Simulation summary

Cs2 Sb2 Sr1 Yb1 in P-4m2 by r2SCAN+rVV10 shifted to the HSE06 gap → refractive index in the long-wavelength limit 2.28, ε_inf 5.21, index of refraction n for 589 nm light 2.59, Δn (long-wavelength limit) 0.009, birefringence Δn at 589 nm 0.008, threshold energy for direct absorption of 1 per micrometer 2.12 eV
Fe1 O8 Se2 Sr1 in P-1 by r2SCAN+U shifted to the HSE06 gap → refractive index in the long-wavelength limit 1.84, ε_inf 3.37, index of refraction n for 589 nm light 1.87, Δn (long-wavelength limit) 0.055, birefringence Δn at 589 nm 0.061, Abbe's number 37